First-principles data

DFT (r2SCAN) predicts that an ordered substitutional alloy with Zr occupying 1/8 of the Ti sites in TiN (Fm$\bar{3}$m, #225) (neutral Ti7ZrN8 cell of symmetry Fm-3m, in tension along [100], other stresses relaxed) has a lateral strain in the [010] direction at 1% elongation of -0.2 %, a lateral strain in the [010] direction at 2.5% elongation of -0.4 %, a lateral strain in the [010] direction at 5% elongation of -0.8 %, a lateral strain in the [010] direction at 7.5% elongation of -1.2 %, a lateral strain in the [010] direction at 10% elongation of -1.5 % and a lateral strain in the [010] direction at 12.5% elongation of -1.8 %.
DFT (r2SCAN) gives cubic BAs (F$\bar{4}$3m, #216) (stretched along [221], otherwise unconstrained) a transverse strain perpendicular to the loading direction and to [1$\bar{1}$0] at 15% tensile strain of -2.0 %, a transverse strain perpendicular to the loading direction and to [1$\bar{1}$0] at 17.5% tensile strain of -2.2 % and a transverse strain perpendicular to the loading direction and to [1$\bar{1}$0] at 20% tensile strain of -2.2 %.